Calculated properties

Crystal  Case  Method  Remark  Surface energy (mean of both faces, relative to the crystal and free H2O at 0 K) [J/m2]
freestanding (010)-oriented Hf0.5Zr0.5O2 thin film 6 cation layers thick, cut from the ferroelectric orthorhombic Pca2_1 phase  polarization along the c axis, alternating Hf/Zr layers, coverage of 2 H2O per 27 Å² on each surface  one-shot HSE06 on r²SCAN+rVV10 orbitals and geometries  the same calculation in r2SCAN+rVV10 missed its lab check  -0.06